Simulation summary

Calculations on a neutral Sn vacancy in Cs2SnSb2 (space group C2/c) (30-atom cell) with HSE06 yield a mean outward relaxation of the nearest neighbours around the defect of -0.572 Å and a largest atomic shift in the host crystal of 0.990 Å.
With GGA-PBEsol, we obtain for a (11-20)-oriented film of Zr4CSb2As (about 7 Å thick, with P for the outermost Sb) a mean nearest-neighbour distance of 2.488 Å, an out-of-plane distance between the outermost atoms of 6.231 Å and a separation between a replacement atom and the closest atom in the rest of the thin film of 2.612 Å.
Calculations on Co substituting for Li in LiNbO2 (space group P63/mmc) (1 in 8) with TM (remark: doubtful: it includes the strain energy of another functional's geometry) yield a substitutional energy of 4.41 eV.
Calculations on a (111) film of Fr2WBr6 (about 12 Å thick (on the ordered crystal's own axes), with Cl for the outermost Br) with BEEF-vdW yield a D(E) averaged from about 0.2 eV below to about 0.2 eV above E_F of 1.601 states/eV per atom.
Calculations on Ba2SrMnS4O2 (space group I4/mmm) with OFR2 yield a D(E) averaged from about 0.4 eV below to about 0.4 eV above E_F of 0.566 states/eV per atom, a spin polarization around the Fermi energy of 43.45 % and a maximum site-projected spin moment of 1.482 μ_B.
Calculations on WSnS3Te (space group Imm2) with WC yield a D(E) averaged from about 0.4 eV below to about 0.4 eV above E_F of 0.359 states/eV per atom.
With GGA-PBEsol, we obtain for intermetallic Fe5CoPt4 (space group Pmmm, orthorhombic) a polycrystalline longitudinal sound velocity of 4.907 km/s, a v_t (polycrystal) of 2.493 km/s and a Debye temperature from elastic wave velocities of 354.4 K.
With r2SCAN+SOC, we obtain for Zr2Hf4SeS (space group Amm2, orthorhombic) a V/N of 19.6 A^3/atom.
Calculations on a (110)-oriented film of intermetallic MnNi2Al3 (about 8 Å thick) with HSEsol yield a magnetic moment per atom of 0.52 μ_B/atom.
With HSE06, we obtain for an intermetallic WPtAu(100) slab (space group P4/nmm, tetragonal) (4.2 Å film) a calculated energy band gap of 0.00 eV.
Calculations on an intermetallic SrAg2Zn2(100) slab (space group P4/nmm, tetragonal) (4.5 Å film) with r²SCAN yield a surface energy of 0.78 J/m².
Calculations on the neutral V(Si) defect in tantalum aluminum silicide Ta4AlSi (space group P4/mcc, tetragonal) (24-atom cell) with r²SCAN yield a mean outward relaxation of the nearest neighbours around the defect of -0.073 Å and a largest atomic shift in the host crystal of 0.095 Å.
With PET-MAD-S 1.6 (machine-learned potential), we obtain for VMo (space group Pm-3m) (remark: without LO-TO splitting) a highest phonon wavenumber at q = 0 (without LO–TO splitting) of 263 cm⁻¹.
Calculations on CsLiTeBr6 (space group P312) with GGA-PBEsol yield a volumetric mass density of 3.632 g/cc, a mean nearest-neighbour distance of 2.804 Å, a cell length a of 6.963 Å, a c-axis length of 8.134 Å and an avg. distance from Br to its 2 NNs of 2.708 Å.
With M06-SX, we obtain for Li3PSe4 (space group I-42m) a strong-absorption edge at α = 10 × 10⁴ cm⁻¹ of 3.982 eV, a reflectivity at 589 nm of 14.76 %, a RI at 589 nm of 2.248, an extinction coefficient at 589 nm of 0.000, a RI at 193 nm of 1.991 and an extinction coefficient at 193 nm of 1.408.
Calculations on Nb5MoC3N3 (space group P3m1, trigonal) with HSE06 yield a D(E) averaged from about 0.4 eV below to about 0.4 eV above E_F of 0.296 states/eV per atom.
Calculations on the (001) facet of barium indium oxide Ba2In2O5 (space group C2/m, monoclinic) (11.9 Å film) with GGA-PBEsol yield an EA of 3.72 eV.
With LDA, we obtain for the indium gallium arsenide InGaAs2 (space group Cmmm, orthorhombic) an energy relative to the composition-weighted average of InAs and GaAs in their P42/mnm forms of 10.47 meV/atom.
With r2SCAN+rVV10, we obtain for a Zr2BN(001) slab (space group Cmcm, orthorhombic) (12.7 Å film) a surface energy of 2.85 J/m².
With r2SCAN+D3(BJ)-ATM, we obtain for the neutral V(S) defect (site 6 of 8) in hafnium zirconium titanium sulfide Hf2ZrTiS8 (space group P3m1, trigonal) (36-atom cell) a net spin magnetic moment per cell of 1.982 μ_B and a maximum site-projected spin moment of 0.529 μ_B.
With GGA-PBEsol, we obtain for the neutral V(S) defect in La3Te2S (space group P-3m1, trigonal) (24-atom cell, from the pure elements) a formation enthalpy of 4.96 eV.
Calculations on the neutral V(Cu) defect in calcium gold copper germanide CaAuCuGe2 (space group I-4m2, tetragonal) (25-atom cell) with r²SCAN yield a mean outward relaxation of the nearest neighbours around the defect of 0.052 Å and a largest atomic shift in the host crystal of 0.065 Å.
With r²SCAN, we obtain for Pb substituting for Mg in MgLa2InN (space group P4/mmm) (1 in 6) a cell length a of 5.126 Å, a c-axis length of 4.630 Å, an average nearest-neighbor distance at the 2-coordinate dopant site of 2.628 Å and an atomic volume change ΔΩ/Ω_0 of 1.285 %.
With r2SCAN+rVV10, we obtain for a neutral Si vacancy in Ba3SiCl2 (space group Immm) (30-atom cell, from the pure elements) a formation enthalpy of 1.36 eV.